Task: estimate the DFT (PBEsol) result for the (11-20) surface of Ga4NP3 (space group P3m1) (5.5 Å film).
Answer: ionization energy 5.54 eV

Task: estimate the hybrid DFT (HSE06) result for the Tl2PtCl4Br2 (1 0 1) surface (space group I4/mmm) (22.8 Å slab).
Answer: ionization energy 7.38 eV

Task: estimate the r²SCAN+rVV10 result for a freestanding sheet of Sc2BiSbTe6 (space group Pm) (2-layer slab) (remark: doubtful).
Answer: ionization energy 6.04 eV

Task: estimate the DFT (PBEsol) result for the CsLi2BiBr6 (11-20) surface (space group R-3) (6.9 Å slab).
Answer: ionization energy 6.57 eV

Q: What does HISS+SOC give for the LiLuSTe (11-20) surface (space group P3m1) (10.2 Å slab)?
A: The ionization energy is 5.62 eV.

Task: estimate the HSE12 result for the PdNiF6 (10-10) surface (space group R-3) (5.7 Å slab).
Answer: ionization energy 8.60 eV

Q: What does r²SCAN+rVV10+SOC give for a freestanding sheet of Ge2SnF8 (space group C2/m) (thickness 1 layer)?
A: The ionization energy is 7.36 eV.

Task: estimate the DFT (PBEsol) result for the Sr2ScBiO6 (11-20) surface (space group R-3) (5.8 Å slab).
Answer: ionization energy 5.55 eV

Task: estimate the hybrid DFT (HSE06) result for the NiGaF6 (10-10) surface (space group R-3) (4.2 Å slab) (remark: doubtful: this k-mesh is coarse for a metal).
Answer: ionization energy 11.43 eV

Task: estimate the DFT (r2SCAN) result for the Sc2V2O7 (0 1 0) surface (space group C2/m) (8.9 Å slab).
Answer: ionization energy 3.63 eV

Task: estimate the MVS result for a sheet of MgPSe3 (space group R-3) (3 layers).
Answer: ionization energy 6.52 eV

Task: estimate the hybrid DFT (HSE06) result for a thin film exposing the (001) face of LaBiO4 (~10 Å thick, indexed on the ordered crystal's axes).
Answer: ionization energy 6.75 eV

Task: estimate the BEEF-vdW result for the SrTeO4 (0 1 0) surface (space group P2/c) (12.1 Å slab).
Answer: ionization energy 5.88 eV

Task: estimate the HISS+SOC result for a freestanding sheet of Te2O3F2 (space group P-1) (2-layer slab).
Answer: ionization energy 8.57 eV

Q: What does DFT (r2SCAN) give for the MgSnGe2O6 (0 0 1) surface (space group C2/c) (5.4 Å slab)?
A: The ionization energy is 6.43 eV.

Q: What does DFT (r2SCAN) give for the (110) surface of BaZnP (space group C2/m) (11.7 Å film)?
A: The ionization energy is 2.67 eV.